RPBE//r2SCAN+rVV10 predicts that a neutral As atom on Si's site in clean Si(001)-2×1, with its top layer of P (2.36 nm² cell) (remark: r2SCAN+rVV10 missed its lab check) has a second-layer (first subsurface layer) segregation energy, referenced to the ninth layer, negative if favourable of -0.05 eV, a ΔE_seg (L9 → L3, trough site between dimer rows), <0 favourable of 0.05 eV, a layer-9-to-layer-3 segregation energy, beneath-dimer-row position, negative values favour segregation of -0.07 eV, an energy change on moving the atom from the ninth to the fourth layer, between dimer rows of 0.09 eV, a segregation energy to the 4th atomic layer from the 9th, under a dimer row (negative = energetically favored) of 0.03 eV and a ΔE(9→6), negative when favorable of 0.04 eV. RPBE//r2SCAN+rVV10 predicts that a neutral N atom on Si's site in H-terminated Si(001)-(2×1) (periodic cell with a 2.36 nm² cross section) (remark: r2SCAN+rVV10 missed its lab check; includes a rearrangement of the surface; the dopant has lost some of that site's bonds) has a segregation energy from the ninth atomic layer to the second atomic layer (negative if favourable) of -0.80 eV. r2SCAN+rVV10 predicts that a neutral Te atom on Si's site in Cl-terminated Si(001)-(2×1) (2.36 nm² slab cell) (remark: this method missed its lab check) has a second-layer (first subsurface layer) segregation energy, referenced to the ninth layer, negative if favourable of -0.47 eV, a ΔE_seg (L9 → L3, trough site between dimer rows), <0 favourable of -0.04 eV, an energy change on moving the atom from the ninth to the fourth layer, between dimer rows of -0.14 eV, a segregation energy to the 4th atomic layer from the 9th, under a dimer row (negative = energetically favored) of 0.02 eV, a ΔE(9→6), negative when favorable of 0.02 eV and a segregation energy from the ninth atomic layer to the top atomic layer, with that site's Cl gone to the gas as ½ Cl2 (negative if favourable) of 0.02 eV. rev-vdW-DF2//r2SCAN+rVV10 gives a neutral Sb atom on Si's site in clean Si(001)-(2×1) with a top layer of Sb (2.36 nm² slab cell) (remark: r2SCAN+rVV10 missed its lab check) a second-layer (first subsurface layer) segregation energy, referenced to the ninth layer, negative if favourable of -0.24 eV, a ΔE_seg (L9 → L3, trough site between dimer rows), <0 favourable of -0.06 eV, an energy change on moving the atom from the ninth to the fourth layer, between dimer rows of -0.07 eV, a segregation energy to the 4th atomic layer from the 9th, under a dimer row (negative = energetically favored) of 0.08 eV and a ΔE(9→6), negative when favorable of -0.01 eV. rev-vdW-DF2//r2SCAN+rVV10 gives a neutral Al atom on Si's site in clean Si(001)-(2×1) with a top layer of Sb (2.36 nm² slab cell) (remark: r2SCAN+rVV10 missed its lab check) a second-layer (first subsurface layer) segregation energy, referenced to the ninth layer, negative if favourable of -0.46 eV, a ΔE_seg (L9 → L3, trough site between dimer rows), <0 favourable of -0.32 eV, an energy change on moving the atom from the ninth to the fourth layer, between dimer rows of -0.19 eV, a segregation energy to the 4th atomic layer from the 9th, under a dimer row (negative = energetically favored) of 0.12 eV and a ΔE(9→6), negative when favorable of -0.01 eV. RPBE//r2SCAN+rVV10 predicts that a neutral S atom on Si's site in H-terminated Si(001)-(2×1) (2.36 nm² slab cell) (remark: r2SCAN+rVV10 missed its lab check; the dopant has lost some of that site's bonds) has a second-layer (first subsurface layer) segregation energy, referenced to the ninth layer, negative if favourable of -0.21 eV. rev-vdW-DF2//r2SCAN+rVV10 predicts that a neutral Ge atom on Si's site in clean Si(001)-(2×1) with a top layer of P (2.36 nm² slab cell) (remark: r2SCAN+rVV10 missed its lab check) has a second-layer (first subsurface layer) segregation energy, referenced to the ninth layer, negative if favourable of -0.02 eV, a ΔE_seg (L9 → L3, trough site between dimer rows), <0 favourable of -0.09 eV, a layer-9-to-layer-3 segregation energy, beneath-dimer-row position, negative values favour segregation of 0.07 eV, an energy change on moving the atom from the ninth to the fourth layer, between dimer rows of -0.07 eV, a segregation energy to the 4th atomic layer from the 9th, under a dimer row (negative = energetically favored) of 0.06 eV and a ΔE(9→6), negative when favorable of 0.00 eV. ωB97M-V//r2SCAN+rVV10 predicts that a neutral Ge atom on Si's site in clean Si(001)-(2×1) with a top layer of Sb (2.36 nm² slab cell) (remark: r2SCAN+rVV10 missed its lab check) has a second-layer (first subsurface layer) segregation energy, referenced to the ninth layer, negative if favourable of -0.02 eV, a ΔE_seg (L9 → L3, trough site between dimer rows), <0 favourable of -0.03 eV, an energy change on moving the atom from the ninth to the fourth layer, between dimer rows of -0.04 eV, a segregation energy to the 4th atomic layer from the 9th, under a dimer row (negative = energetically favored) of 0.03 eV and a ΔE(9→6), negative when favorable of 0.00 eV. HSE06-D3(BJ)//r2SCAN+rVV10 predicts that a neutral B atom on Ge's site in clean Ge(001)-2×1 (1.28 nm² cell) (remark: r2SCAN+rVV10 missed its lab check; includes a rearrangement of the surface) has a second-layer (first subsurface layer) segregation energy, referenced to the ninth layer, negative if favourable of -0.02 eV. rev-vdW-DF2//r2SCAN+rVV10 gives a neutral C atom on Si's site in clean Si(001)-(2×1) with a top layer of P (2.36 nm² slab cell) (remark: r2SCAN+rVV10 missed its lab check) a second-layer (first subsurface layer) segregation energy, referenced to the ninth layer, negative if favourable of 0.85 eV, a ΔE_seg (L9 → L3, trough site between dimer rows), <0 favourable of 0.79 eV, a layer-9-to-layer-3 segregation energy, beneath-dimer-row position, negative values favour segregation of -1 eV, an energy change on moving the atom from the ninth to the fourth layer, between dimer rows of 0.44 eV, a segregation energy to the 4th atomic layer from the 9th, under a dimer row (negative = energetically favored) of -0.58 eV and a ΔE(9→6), negative when favorable of -0.03 eV. rev-vdW-DF2//r2SCAN+rVV10 predicts that a neutral P atom on C's site in H-covered diamond(001)-2×1 (1.01 nm² slab cell) (remark: r2SCAN+rVV10 missed its lab check; a carrier lies partly on the slab's underside; its electronic state is in doubt) has a second-layer (first subsurface layer) segregation energy, referenced to the ninth layer, negative if favourable of -2.08 eV, a ΔE_seg (L9 → L3, trough site between dimer rows), <0 favourable of -1.52 eV, a layer-9-to-layer-3 segregation energy, beneath-dimer-row position, negative values favour segregation of 0.21 eV, an energy change on moving the atom from the ninth to the fourth layer, between dimer rows of -0.83 eV, a segregation energy to the 4th atomic layer from the 9th, under a dimer row (negative = energetically favored) of 0.42 eV and a ΔE(9→6), negative when favorable of -0.04 eV. r2SCAN+rVV10 predicts that a neutral C atom on Ge's site in clean Ge(001)-2×1, strained by −3.0% in its plane (1.20 nm² cell) (remark: this method missed its lab check; includes a rearrangement of the surface) has a second-layer (first subsurface layer) segregation energy, referenced to the ninth layer, negative if favourable of -0.34 eV. HSE06-D3(BJ)//r2SCAN+rVV10 gives a neutral P atom on Si's site in clean Si(001)-(2×1) with a top layer of P (2.36 nm² slab cell) (remark: r2SCAN+rVV10 missed its lab check; its electronic state is in doubt) a second-layer (first subsurface layer) segregation energy, referenced to the ninth layer, negative if favourable of 0.20 eV, a ΔE_seg (L9 → L3, trough site between dimer rows), <0 favourable of 0.21 eV, a layer-9-to-layer-3 segregation energy, beneath-dimer-row position, negative values favour segregation of -0.61 eV, an energy change on moving the atom from the ninth to the fourth layer, between dimer rows of 0.08 eV, a segregation energy to the 4th atomic layer from the 9th, under a dimer row (negative = energetically favored) of -0.40 eV and a ΔE(9→6), negative when favorable of -0.11 eV. RPBE//r2SCAN+rVV10 predicts that a neutral C atom on Si's site in clean Si(001)-(2×1) with a top layer of Sb (2.36 nm² slab cell) (remark: r2SCAN+rVV10 missed its lab check; includes a rearrangement of the surface) has a second-layer (first subsurface layer) segregation energy, referenced to the ninth layer, negative if favourable of -0.05 eV. HSE06-D3(BJ)//r2SCAN+rVV10 predicts that a neutral P atom on Si's site in clean Si(001)-(2×1) with a top layer of Sb (2.36 nm² slab cell) (remark: r2SCAN+rVV10 missed its lab check; its electronic state is in doubt) has a second-layer (first subsurface layer) segregation energy, referenced to the ninth layer, negative if favourable of 0.06 eV, a ΔE_seg (L9 → L3, trough site between dimer rows), <0 favourable of 0.21 eV, an energy change on moving the atom from the ninth to the fourth layer, between dimer rows of 0.16 eV, a segregation energy to the 4th atomic layer from the 9th, under a dimer row (negative = energetically favored) of -0.10 eV and a ΔE(9→6), negative when favorable of -0.01 eV. r2SCAN+rVV10 gives a neutral Ge atom on Si's site in clean Si(001)-2×1, with its top layer of As (2.36 nm² cell) (remark: this method missed its lab check) a second-layer (first subsurface layer) segregation energy, referenced to the ninth layer, negative if favourable of -0.01 eV, a ΔE_seg (L9 → L3, trough site between dimer rows), <0 favourable of -0.05 eV, a layer-9-to-layer-3 segregation energy, beneath-dimer-row position, negative values favour segregation of 0.06 eV, an energy change on moving the atom from the ninth to the fourth layer, between dimer rows of -0.05 eV, a segregation energy to the 4th atomic layer from the 9th, under a dimer row (negative = energetically favored) of 0.04 eV and a ΔE(9→6), negative when favorable of 0.00 eV. HSE06-D3(BJ)//r2SCAN+rVV10 predicts that a neutral In atom on Si's site in strained Si(001)-2x1:H (+3.0% in-plane, negative for compression) (2.51 nm² slab cell) (remark: r2SCAN+rVV10 missed its lab check) has a second-layer (first subsurface layer) segregation energy, referenced to the ninth layer, negative if favourable of -0.09 eV, a layer-9-to-layer-3 segregation energy, beneath-dimer-row position, negative values favour segregation of 0.28 eV, a segregation energy to the 4th atomic layer from the 9th, under a dimer row (negative = energetically favored) of 0.20 eV, a ΔE(9→6), negative when favorable of -0.02 eV and a segregation energy from the ninth atomic layer to the top atomic layer, with that site's H gone to the gas as ½ H2 (negative if favourable) of -0.62 eV.